DFT results

compound & symmetry & case & method & remark & result \\
\hline
[Cr(C$_{5}$H$_{7}$O$_{2}$)(OH)(H$_{2}$O)$_{3}$]⁺ dissolved in water & - & octahedral, quartet, ligand bound by 2 carbonyl O; ligand, in any protonation state: acetylacetonate & B3LYP-D4/C-PCM with no outer waters & - & Cr–O (ligand carbonyl) bond distance 1.933 Å; bond length R(Cr–OH) 1.875 Å; length of the shortest Cr–OH₂ bond 2.074 Å; longest Cr–water bond distance 2.110 Å \\
bare RuAl(110) & - & ordered monolayer of the carboxylic acid C7HF5O2 (R-COOH → RCOO* + ½ H2, R = pentafluorophenyl), 2.66 molecules per nm², 1 per cell & rev-vdW-DF2 & r2SCAN+rVV10's magnetism here may be an artefact & average number of bonds formed with the substrate 2 per molecule; mean bond length between adsorbate O and surface Ru 2.10 Å \\
aqueous-phase scission of the silicon–oxygen bond in SiF$_{3}$-OSi(OH)$_{3}$ (a molecular model for SiO$_{2}$) by H$_{3}$PO$_{4}$ & - & 1 M etchant, 2 more waters treated explicitly, associative channel & r²SCAN-D4/SMD//B3LYP-D4 & this method missed its lab check & Gibbs free energy of the third intermediate (adduct) relative to the separated reactants at 25 °C 30.7 kJ mol⁻¹; Gibbs energy ΔG of the post-reactive complex relative to the reactants at infinite separation (25 °C) 20.5 kJ mol⁻¹ \\
α-quartz SiO2 & P3221 & Ge on Si's site next to a vacancy of O, net spin 1 μB at charge +1 and 0 μB at charge 0, in a metastable form at charge +1 & DFT-HSE06 & one charge is never the lowest (negative U) & (+/0) defect level above the top of the valence band 1.06 eV; donor ionization energy (+/0) 6.76 eV \\
wurtzite ZnO(0001) capacitor with shorted IrAl(110) electrodes & - & 8-cation-plane slab, IrAl in the CsCl structure epitaxially strained to the slab, atomically abrupt contacts, no domain walls & PBEsol on r²SCAN+rVV10 geometries & the same calculation in HSE06 missed its lab check; the electrode is strained by up to 6.5%; an electrode reconstructed; a band edge is near the Fermi level in r2SCAN+rVV10, so carriers may spill into the film & n-type Schottky barrier with polarisation pointing away from the interface -0.72 eV; n-type Schottky barrier with polarisation pointing towards the interface -0.41 eV; φ$_{Bp}$ at the interface where P points from the electrode into the film 1.42 eV; p-type SBH (polarization into the interface) 1.12 eV \\
monoclinic HfO2(010) between W(110) electrodes with 5.6 more O per nm² & - & W atom (bonded to 1 O at 1.99 Å and 10 W at 2.64 to 3.28 Å; 2.3 Å from the defect's centre; in the electrode's outer plane) at an O vacancy (1.8 Å into the monoclinic HfO2(010) from the electrode's outer plane) in a stack & r²SCAN ΔSCF & atoms' shifts narrowly missed their lab check; one small model of the interface & ΔBE (W 4f, same atom, with defect minus without) -0.30 eV \\
Ga dangling bond (backed by three N) with Si in place of the Ga near the interface of SiO2 on GaN(1-100) & - & 0.6 Å deep in GaN, measured from interface 1 & HISS & one site in one model; the same calculation in HSE06 missed its lab check & +2/+1 CTL relative to the GaN VBM 1.89 eV; +1/0 CTL relative to the GaN VBM 3.32 eV \\
hydroxyl-covered monoclinic HfO$_{2}$(001) with a bridging OH density of 7.6 × 10¹⁴ cm⁻² & - & surface Hf atom (bonded to 6 O, and to S of the adsorbate; 1.1 Å below the adsorbate-free surface's top heavy atom) beside intact adsorbed H2S, adsorbed at an areal density of 0.95/nm² & r²SCAN ΔSCF on r²SCAN+rVV10 geometries & its lab check passed, but had no case like this; its calibration, in a metal, may not carry over; less sure for a transition metal in a compound & BE(Hf 4f7/2) relative to E$_{vac}$ of the surface prior to adsorption (single-line experimental calibration) 21.38 eV \\
180° domain wall of (010) orientation in Hf$_{0.944}$Y$_{0.028}$Nb$_{0.028}$O$_{2}$ in its polar orthorhombic Pca2_1 structure & - & same tetragonal pattern on both sides, polar layers in registry, one random alloy configuration, 216-site supercell & r²SCAN+rVV10 & not checked against measurements & σ$_{DW}$ 454 mJ/m² \\
cobalt (Co) & P6$_{3}$/mmc, #194 & (0001) cleavage with V replacing Co atoms at the fracture plane, 1 V per 4 primitive in-plane unit cells (planar density 4.78 × 10¹⁴ cm⁻²), electrically neutral cell, fracture plane between layers initially 1.98 Å apart & DFT-PBEsol & - & decohesion energy without relaxation at a separation of 0.57 Å beyond the equilibrium interplanar spacing 1.523 J/m^2 \\
silyl-transfer reaction SnCl$_{2}$ + Si$_{2}$Cl$_{6}$ → Sn(SiCl$_{3}$)Cl + SiCl$_{4}$ in the gas phase & - & - & transition-state theory with Eckart tunneling on ωB97M-V//ωB97X-D3(BJ) & not checked against measurements & log10 of the reaction efficiency k/k$_{coll}$ at 100 °C in the high-pressure limit -23.3; log10 of the reaction efficiency k/k$_{coll}$ at 200 °C in the high-pressure limit -19.7; log10 of the reaction efficiency k/k$_{coll}$ at 300 °C in the high-pressure limit -17.3; log10 of the reaction efficiency k/k$_{coll}$ at 400 °C in the high-pressure limit -15.6 \\
a-In-Ga-O (cation ratio In:Ga = 1:2) & - & O atom (of a hydroxyl; neighbours Ga at 1.96 Å (which has 5 O), In at 2.23 Å (6 O); H at 0.971 Å; 0.97 Å from the defect) at interstitial H (charge +1; as a hydroxyl; nearest metals Ga at 2.5 Å, Ga at 2.7 Å, Ga at 2.7 Å, In at 2.7 Å and Ga at 3.3 Å), broadening = 1 eV, energy calibrated to expt. ZnO peak & r²SCAN with a full core hole & not checked against measurements; a learned potential made the glass & O K-edge σ$_{abs}$ at peak 1 of 2 1.55 Mb; O K-edge XANES peak height (absolute cross section, 2nd of 2 peaks) 0.88 Mb \\
reaction Ru(dmbd)(CO)3(g) + 5/4 CH3OH(g) → Ru(s) + 5/4 dmbd(g) + 3/2 CO2(g) + 5/4 HCHO(g) & - & dmbd: 2,3-dimethylbutadiene & r²SCAN+rVV10//rev-vdW-DF2 & this method missed its lab check, putting depositions too far uphill & electronic energy change of the reaction, ΔE 0.65 eV; free energy of reaction, ΔG$_{r}$, at 200 °C and a partial pressure of 1 bar for each gas -0.52 eV; free energy of reaction, ΔG$_{r}$, at 300 °C and a partial pressure of 1 bar for each gas -0.73 eV; free energy of reaction, ΔG$_{r}$, at 400 °C and a partial pressure of 1 bar for each gas -0.94 eV \\
a-In-Ga-O (cation ratio In:Ga = 3:1) & - & O atom (bonded to 2 In and 1 Ga at 1.85 to 2.25 Å), non-defective cell, melt-quench realization 5 & LAK on r²SCAN geometries & such values missed their lab check; a learned potential made the glass & C_Q(¹⁷O) 4.61 MHz \\
single O atom inserted into amorphous Mo$_{36}$Si$_{18}$N$_{46}$ & - & in one cell, at the most stable site, with nearby atoms Si 1.67, Mo 2.14, Mo 2.16, Mo 2.46 Å away & DFT-r2SCAN & a most stable site has a host atom moved to another place, and a lower one may have been missed; a learned potential made the glass & Bader charge on O -1.44 e; approximate partial volume of O 8.4 Å³; change in total magnetic moment of the supercell when O is added -0.41 μB; maximum host-atom displacement (N atom) 3.20 Å \\
rhodium silicide (RhSi) & Pnma, #62 & Cr$_\text{Si}$ center & RPBE on r²SCAN geometries & not checked against measurements & Cr impurity formation energy, referenced to bulk Cr and bulk Si 2.76 eV \\